V_Al near the Si3N4/Al0.25Ga0.75N interface on the polar faces of Al0.25Ga0.75N, 1.4 Å deep in Al0.25Ga0.75N from interface 2, the N-polar (000-1) face of Al0.25Ga0.75N in contact with Si3N4, 4-fold N coordinated; HSE06 (remark: one site in one model; a metastable level; includes a wider rearrangement of the stack; not converged with the cell's size; this method missed its lab check); Et − Ev (+1/-2), Al0.25Ga0.75N: 2.00 eV
V_Al near the SiO2/Al0.25Ga0.75N interface on the polar faces of Al0.25Ga0.75N, 3.1 Å deep in Al0.25Ga0.75N, measured from interface 1 (metal-polar (0001) face of Al0.25Ga0.75N against SiO2), 4 N neighbours; HISS (remark: one site in one model; a metastable level in HSE06; the defect moves or rebonds away from this site; a broken-symmetry spin state; the same calculation in HSE06 missed its lab check); Et − Ev (+2/+1), Al0.25Ga0.75N: 0.23 eV
nitrogen vacancy (V_N) in the vicinity of the Al2O3/Al0.25Ga0.75N(0001) interface, 3.5-Å depth in Al0.25Ga0.75N relative to interface 2, (000-1) (N-polar) Al0.25Ga0.75N face adjoining Al2O3, bonded to 4 Ga atoms; TASK (remark: one site in one model; not converged with the cell's size; the same calculation in HSE06 missed its lab check); Et − Ev (+3/+1), Al0.25Ga0.75N: 0.46 eV